r2SCAN+rVV10 shifted to the HSE06 gap run on Cs2LiBaBr5 (Cmc21, no. 36) finished: refractive index at 589 nm (along a) = 1.73, refractive index at 589 nm (along b) = 1.72, refractive index at 589 nm (along c) = 1.71
r2SCAN shifted to the HSE06 gap run on BaCaTa2O7 (Immm, no. 71) finished: refractive index at 589 nm (along a) = 2.04, refractive index at 589 nm (along b) = 2.05, refractive index at 589 nm (along c) = 2.09
r2SCAN shifted to the HSE06 gap run on K2SiH5F (I4mm) finished: refractive index at 589 nm (across c) = 1.65, refractive index at 589 nm (along c) = 1.61
r2SCAN+rVV10 shifted to the HSE06 gap run on RbInBr6 (P1, no. 1) finished: refractive index at 589 nm (at 38° from c) = 1.78, refractive index at 589 nm (at 37° from b) = 1.82, refractive index at 589 nm (at 42° from a) = 2.67
r2SCAN shifted to the HSE06 gap run on TlAgZrF6 (P312, no. 149) finished: refractive index at 589 nm (across c) = 1.57, refractive index at 589 nm (along c) = 1.56
r2SCAN+rVV10 shifted to the HSE06 gap run on C15H10Br2O (P-1, no. 2) finished: refractive index at 589 nm (at 40° from b) = 1.77, refractive index at 589 nm (at 33° from a) = 1.87, refractive index at 589 nm (at 47° from c) = 1.94
r2SCAN+rVV10 shifted to the HSE06 gap run on Ca2SnS4 (Pnma, no. 62) finished: refractive index at 589 nm (along a) = 2.19, refractive index at 589 nm (along b) = 2.19, refractive index at 589 nm (along c) = 2.30
r2SCAN shifted to the HSE06 gap run on AgAlSi2O6 (C2/c, no. 15) finished: refractive index at 589 nm (at 4° from a) = 1.63, refractive index at 589 nm (along b) = 1.64, refractive index at 589 nm (nearly perpendicular to the ab plane) = 1.65
r2SCAN shifted to the HSE06 gap run on Ca6Si3O11(OH)2 (P-1, no. 2) finished: refractive index at 589 nm (at 20° from b) = 1.67, refractive index at 589 nm (at 40° from c) = 1.68, refractive index at 589 nm (at 48° from a) = 1.68
r2SCAN+rVV10 shifted to the HSE06 gap run on Ba3Al2P4 (C2/c, no. 15) finished: refractive index at 589 nm (at 22° from c) = 3.23, refractive index at 589 nm (along b) = 3.40, refractive index at 589 nm (at 17° from a) = 3.49
r2SCAN shifted to the HSE06 gap run on calcite-type NaNO3 finished: refractive index at 589 nm (across c) = 1.68, refractive index at 589 nm (along c) = 1.35 [measured: refractive index = 1.59 (single crystal, at 589 nm, in the basal plane), refractive index = 1.3369 (nitratine, single crystal, at 589 nm, along c, 293 K)]
r2SCAN+rVV10 shifted to the HSE06 gap run on Rb3PrPm2Te6 (C2/m, no. 12) finished: refractive index at 589 nm (perpendicular to the ab plane) = 2.60, refractive index at 589 nm (along b) = 2.92, refractive index at 589 nm (along a) = 2.92